formula & case & method & remark & result \\
\hline
gaseous BH(NMe2) & name: (dimethylamido)hydridoboron & ωB97X-D3(BJ) & - & Hirshfeld charge on the B atom 0.04 e; Hirshfeld charge on the lone H on the central B -0.06 e; Hirshfeld charge on the dimethylamido ligand 0.02 e; Hirshfeld spin population on the B atom 0.80; Hirshfeld spin population on the lone H on the central B 0.07; Hirshfeld spin population on the dimethylamido ligand 0.13 \\
gaseous BH3(NCMe) & name: (acetonitrile)trihydridoboron & ωB97X-D3(BJ) & - & Hirshfeld charge on the B atom -0.07 e; Hirshfeld charge on each lone H on the central B -0.09 e; Hirshfeld charge on the acetonitrile ligand 0.33 e \\
gaseous BO(OH) & name: hydroxooxoboron & ωB97X-D3(BJ) & - & Hirshfeld charge on the B atom 0.40 e; Hirshfeld charge on the lone O on the central B -0.40 e; Hirshfeld charge on the hydroxo ligand -0.01 e \\
gaseous BCl2I & name: dichloroiodoborane & ωB97X-D3(BJ) & - & Hirshfeld charge on the B atom 0.11 e; Hirshfeld charge on each Cl atom -0.05 e; Hirshfeld charge on the I atom -0.02 e \\
gaseous BHMe & name: hydrido(methyl)boron & ωB97X-D3(BJ) & - & Hirshfeld charge on the B atom 0.10 e; Hirshfeld charge on the lone H on the central B -0.06 e; Hirshfeld charge on the methyl ligand -0.04 e; Hirshfeld spin population on the B atom 0.80; Hirshfeld spin population on the lone H on the central B 0.07; Hirshfeld spin population on the methyl ligand 0.13 \\
gaseous BCl(NEt2) & name: chloro(diethylamido)boron & ωB97X-D3(BJ) & - & Hirshfeld charge on the B atom 0.06 e; Hirshfeld charge on the Cl atom -0.10 e; Hirshfeld charge on the diethylamido ligand 0.04 e; Hirshfeld spin population on the B atom 0.76; Hirshfeld spin population on the Cl atom 0.13; Hirshfeld spin population on the diethylamido ligand 0.11 \\
gaseous BMe2(NEt2) & name: (diethylamino)dimethylborane & ωB97X-D3(BJ) & - & Hirshfeld charge on the B atom 0.16 e; Hirshfeld charge on each methyl ligand -0.09 e; Hirshfeld charge on the diethylamido ligand 0.01 e \\
gaseous BClBr2 & name: dibromochloroborane & ωB97X-D3(BJ) & - & Hirshfeld charge on the B atom 0.11 e; Hirshfeld charge on the Cl atom -0.04 e; Hirshfeld charge on each Br atom -0.04 e \\
gaseous BHBr2⁺ & doublet, cation of: dibromoborane & ωB97X-D3(BJ) & - & Hirshfeld charge on the B atom 0.24 e; Hirshfeld charge on the H atom 0.03 e; Hirshfeld charge on each Br atom 0.37 e; Hirshfeld spin population on the B atom 0.01; Hirshfeld spin population on the H atom 0.00; Hirshfeld spin population on each Br atom 0.49 \\
gaseous BOF2⁻ & singlet, anion of: difluorooxoboron & ωB97X-D3(BJ) & - & Hirshfeld charge on the B atom 0.18 e; Hirshfeld charge on the O atom -0.62 e; Hirshfeld charge on each F atom -0.28 e \\
gaseous BBrI2 & name: bromodiiodoborane & ωB97X-D3(BJ) & - & Hirshfeld charge on the B atom 0.04 e; Hirshfeld charge on the Br atom -0.03 e; Hirshfeld charge on each I atom -0.01 e \\
gaseous B(AsH3)⁺ & singlet, cation of: (arsine)boron & ωB97X-D3(BJ) & - & Hirshfeld charge on the B atom 0.38 e; Hirshfeld charge on the arsine ligand 0.62 e \\
gaseous B(CF3)⁺ & doublet, cation of: (trifluoromethyl)boron & ωB97X-D3(BJ) & - & Hirshfeld charge on the B atom 0.70 e; Hirshfeld charge on the trifluoromethyl ligand 0.30 e; Hirshfeld spin population on the B atom 0.73; Hirshfeld spin population on the trifluoromethyl ligand 0.27 \\
gaseous B(SiH3)3⁺ & doublet, rearranged, cation of: tris(silyl)borane & ωB97X-D3(BJ) & - & Hirshfeld charge on the B atom -0.15 e; Hirshfeld spin population on the B atom 0.40 \\
gaseous BMe2Br⁻ & doublet, anion of: bromodimethylborane & ωB97X-D3(BJ) & the ion is at best metastable & Hirshfeld charge on the B atom -0.14 e; Hirshfeld charge on each methyl ligand -0.25 e; Hirshfeld charge on the Br atom -0.35 e; Hirshfeld spin population on the B atom 0.65; Hirshfeld spin population on each methyl ligand 0.13; Hirshfeld spin population on the Br atom 0.09 \\
gaseous BCl2(OEt)⁺ & doublet, cation of: dichloro(ethoxy)borane & ωB97X-D3(BJ) & - & Hirshfeld charge on the B atom 0.26 e; Hirshfeld charge on each Cl atom 0.09 e; Hirshfeld charge on the ethoxo ligand 0.55 e; Hirshfeld spin population on the B atom 0.01; Hirshfeld spin population on each Cl atom 0.06; Hirshfeld spin population on the ethoxo ligand 0.88 \\